Computed values

| crystal | space group | system | measured | method | remark | result |
|---|---|---|---|---|---|---|
| Cs₂K₂OCl₂ | No. 139 | - | - | SCAN | - | average electron effective mass 0.44 m0 |
| W₂VC₃ | No. 8 | - | - | PBEsol | - | cell volume per atom 9.9 A^3/atom |
| MgTiIrGa | No. 216 | - | - | r²SCAN | - | formation enthalpy -0.66 eV atom⁻¹ |
| Mo₆CuAl | No. 200 | - | - | r²SCAN+SOC | doubtful | density of states within about 0.2 eV of the Fermi energy 0.527 states/eV per atom |
| GaAl₄N₂As₃ | No. 119 | in the GaAl₄N₂P₃ lattice | - | r²SCAN | - | mean nearest-neighbour (NN) spacing 2.113 Å; mean distance d_avg of the 4 nearest atoms from the As site 2.332 Å |
| MgAl4As4Se | R3m | - | - | r²SCAN | - | computed smallest direct gap 2.206 eV |
| AlB3N3As | R3m | - | - | GFN1-xTB (tight binding) | - | minimum optical phonon frequency ω_min at the Γ point (imaginary modes negative) 95.43 1/cm |
| BaPbW2O8 | I-4m2 | - | - | DSH | - | computed smallest direct gap 7.486 eV |
| FeIr₂Rh | No. 119 | - | - | PET-OMat-S (machine-learned potential) | - | C44 233.1 GPa; isotropic Poisson ratio (VRH) 0.168; isotropic aggregate VP 5.168 km s⁻¹; polycrystalline transverse sound velocity 3.264 km s⁻¹; ΘD (elastic) 450.3 K |
| LiNbO3-type MgTiO₃ | - | - | MgTiO3 (ilmenite structure, R-3): longitudinal speed of sound 8.38 km/s (polycrystal), transverse speed of sound 4.49 km/s (polycrystal) | PBEsol | - | C13 99.59 GPa; C33 266.7 GPa; C44 74.72 GPa; isotropic Poisson ratio (VRH) 0.289; isotropic aggregate VP 8.532 km s⁻¹; polycrystalline transverse sound velocity 4.649 km s⁻¹ |
| Hf3SnO8 | I-42m | +1.2% biaxial strain in the (001) plane | - | r²SCAN | - | cell volume per atom 11.4 A^3/atom |
| AlCu₃ | No. 123 | - | AlCu3 (phase not stated): formation enthalpy -16.8 kcal/mol (298 K) | rSCAN | - | formation enthalpy -0.18 eV atom⁻¹ |
| InGa₅ScP₇ | No. 160 | - | - | r²SCAN | - | formation enthalpy -0.56 eV atom⁻¹ |
| Na₃H₂At | No. 139 | (001) biaxial strain, ε = +1% | - | HSE06 | - | computed energy gap 4.16 eV |
| Ag₆In | No. 12 | - | - | r²SCAN | - | formation enthalpy -0.03 eV atom⁻¹ |
| BaMgAlSn₂ | No. 119 | +0.75% shear, axes [001] and [100] | - | r²SCAN | - | density of states within about 0.2 eV of the Fermi energy 0.387 states/eV per atom; strain energy Es 0.087 meV atom⁻¹; τ_shear 0.126 GPa |
| InNbS₄ | No. 13 | - | - | PBEsol | - | cell volume per atom 20.9 A^3/atom |
| NbMo | No. 65 | - | - | PBEsol+DMFT | - | largest long-lived d-shell local moment in the paramagnetic state 0.058 μ_B; largest instantaneous d-electron local moment 1.760 μ_B; quasiparticle mass renormalisation 1.094 |
| HfNbC | R3m | - | - | LDA | - | cell volume per atom 14.5 A^3/atom |
| Ni₃PdGa₈ | No. 221 | - | - | r²SCAN | without LO-TO splitting | highest phonon wavenumber at q = 0 (without LO–TO splitting) 237 1/cm |
| LaNaOS | P4/nmm | - | - | BEEF-vdW | - | C33 90.06 GPa; C44 16.28 GPa; isotropic Poisson ratio (VRH) 0.298; isotropic aggregate VP 4.690 km s⁻¹; polycrystalline transverse sound velocity 2.518 km s⁻¹; ΘD (elastic) 306.4 K |
| CdHg₂Se₃ | No. 36 | - | - | PBEsol | - | formation enthalpy -0.32 eV atom⁻¹ |
| A15 Ta₃Pt | - | - | - | HSE06 | - | cell volume per atom 17.2 A^3/atom |
| SrNbNO2 | P4mm | on the lattice of BaNbNO2 | - | r²SCAN | - | mean nearest-neighbour (NN) spacing 2.078 Å; mean distance d_avg of the 12 nearest atoms from the Sr site 2.992 Å |
| chalcopyrite CuBSe₂ | - | (100) biaxial strain, ε = -3% | - | r²SCAN | - | minimum optical phonon frequency ω_min at the Γ point (imaginary modes negative) 68.41 1/cm |
| In2GaAsSb2 | Cm | - | - | r²SCAN | - | formation enthalpy 0.00 eV atom⁻¹ |
| InGa₅PAs₅ | No. 156 | - | - | r²SCANh+SOC | - | computed energy gap 0.99 eV |
| RuPdSi₂ | No. 225 | in the RuPdGa₂ lattice | - | r²SCAN | - | mean nearest-neighbour (NN) spacing 2.622 Å; mean distance d_avg of the 8 nearest atoms from the Si site 2.622 Å |
| In₇AlN₄P₄ | No. 156 | - | - | PBEsol | - | C44 30.30 GPa; isotropic Poisson ratio (VRH) 0.350; HV (empirical estimate) 4.472 GPa; isotropic aggregate VP 4.865 km s⁻¹; polycrystalline transverse sound velocity 2.339 km s⁻¹; ΘD (elastic) 291.5 K |
| Mg2EuAs2 | P-3m1 | - | - | PBEsol | - | formation enthalpy -0.97 eV atom⁻¹ |
| ZrRu₂Si | No. 225 | uniaxial [001] strain of -2% | - | r²SCAN | - | mass density 9.136 g cm⁻³; mean nearest-neighbour (NN) spacing 2.668 Å; minimum first-shell coordination distance d_min of Ru 2.668 Å; largest Ru–ligand distance in the first coordination shell 2.668 Å; mean lateral strain ε_lat 0.506 % |
| cubic perovskite CsYbCl₃ | - | uniaxial [110] strain of +2.4% | - | BLYP+D3(BJ) | doubtful | mean electronic dielectric constant ε∞ 3.207; isotropically averaged refractive index n(λ → ∞) 1.791 |